Lu4Te2SeS [P2/m] by PET-OMAD-S (machine-learned potential) -> bulk modulus B0 66 GPa
Nb6Ta5Ti [Immm] by MACE-MPA-0 (machine-learned potential) -> bulk modulus B0 160 GPa
RbCrSe2 [R3m] by DFT-PBEsol -> bulk modulus B0 49 GPa
Sc3Ir2Ni [P4/mmm] by DFT-PBEsol -> bulk modulus B0 157 GPa
WRu2Al [Fm-3m] by PET-MAD-S 1.6 (machine-learned potential) -> bulk modulus B0 224 GPa
Ti2CrAg [P4/mmm] by PET-OMat-S (machine-learned potential) -> bulk modulus B0 119 GPa
SrPdNiZn [R3m] by DFT-PBEsol -> bulk modulus B0 61 GPa
Zr2ZnAl [I4/mmm] by PET-OMat-S (machine-learned potential) -> bulk modulus B0 98 GPa
TiAgZnIn [P4mm] by PET-MAD-S 1.6 (machine-learned potential) -> bulk modulus B0 89 GPa
RuRh2Pd [R-3m] by MACE-MPA-0 (machine-learned potential) -> bulk modulus B0 251 GPa
Ba3SrAu6 [Amm2] by PET-OMAD-S (machine-learned potential) -> bulk modulus B0 39 GPa
Y2FeGa6 [Fm-3m] by DFT-r2SCAN -> bulk modulus B0 84 GPa
Fe2CoPt3 [P4/mmm] by EAM (force field) -> bulk modulus B0 220 GPa
Au3Ag2Zn2 [C2/m] by DFT-PBEsol -> bulk modulus B0 137 GPa
La4Y2C3Se3 [C2/m] by DFT-PBEsol -> bulk modulus B0 88 GPa
Pt2Pd3Cu [P4/mmm] by DFT-PBEsol -> bulk modulus B0 226 GPa